crystal & symmetry & case & theory & result \\
\hline
SrMg2N2 & P-3m1 & (0001) plane strained biaxially by +2% & r2SCAN meta-GGA & volume 15 Å³ per atom \\
SrPb3S4 & R-3m & under uniaxial strain of -1% in the [1-100] direction & Hartree-Fock+SOC & volume 29 Å³ per atom \\
MgPt2In & Pmm2 & - & BEEF-vdW & volume 18 Å³ per atom \\
CaCuZnAl & R3m & - & DFT (PBEsol) & resistivity times mean free path, ρλ (mean over directions) 12.72 10⁻¹⁶ Ω m²; resistivity times mean free path, ρλ (in the basal plane) 10.59 10⁻¹⁶ Ω m²; resistivity times mean free path, ρλ (along c) 21.35 10⁻¹⁶ Ω m²; Poisson's ratio (Hill average) 0.246; longitudinal speed of sound in a polycrystal 4.995 km/s; transverse speed of sound in a polycrystal 2.900 km/s \\
MgCdZn2S4 & P-42m & - & DFT (PBEsol) & lowest optical phonon at the zone centre (negative if imaginary) 67.85 cm⁻¹; mean electronic relative permittivity 5.612; long-wavelength refractive index (mean over directions) 2.369; birefringence (extraordinary less ordinary index) 0.002 \\
Gd3GaC & Pm-3m & - & PBEsol+U & volume 23 Å³ per atom \\
KHI2 & I4/mcm & - & r2SCAN meta-GGA & electron effective mass 0.77 electron masses \\
NaTlI2 & R3m & - & HSE06 hybrid DFT & computed smallest direct gap 3.351 eV \\
LiLaCoAl2 & P4/mmm & - & DFT (PBEsol) & volume 19 Å³ per atom \\
RbKF2 & R-3m & - & DFT (PBEsol) & computed smallest direct gap 5.924 eV \\
CaSnO3 & C2/m & - & DFT (PBEsol) & lowest optical phonon at the zone centre (negative if imaginary) 63.72 cm⁻¹; mean electronic relative permittivity 3.931; long-wavelength refractive index (mean over directions) 1.983 \\
LaCuO3 & R-3c & biaxially strained by -1.5% in the (10-10) plane, cell otherwise fixed & PET-OMAD-S (machine-learned potential) & lowest optical phonon at the zone centre (negative if imaginary) 95.08 cm⁻¹ \\